Computed values

When the Fm-3m Al(100)/P-3m1 CaI2(0001) interface, lattice match 2 is calculated with r2SCAN+rVV10, the shortest distance across is 3.78 Å and the interface dipole is 0.274 eV.